Compound  System  Theory  Remark  Energy relative to the polar form [meV per 5-atom cell]
α-In2Se3-like monolayer In2S3  in a form with sixfold metals and the middle anion moved towards a lower metal, on the polar form's lattice  GGA-PBEsol  not checked against measurements  -27.18